Calculated properties

DFT-PBE run on β-tin elemental silicon (I4_1/amd), +4.5% uniaxial strain along [110] finished: lowest zone-center optical phonon frequency (negative if imaginary) = 125.0 1/cm
DFT-PBEsol run on ReO3 (rhenium(VI) oxide) (P6_322) finished: lowest zone-center optical phonon frequency (negative if imaginary) = 197.5 1/cm
PET-MAD-S 1.6+D3(BJ) (machine-learned potential) run on KNbO3 (Pm-3m), +1% biaxial strain in the (001) plane finished: lowest zone-center optical phonon frequency (negative if imaginary) = -239.3 1/cm
DFT-PBEsol run on Mg5ZnSe6 (Cmmm) finished: lowest zone-center optical phonon frequency (negative if imaginary) = -27.58 1/cm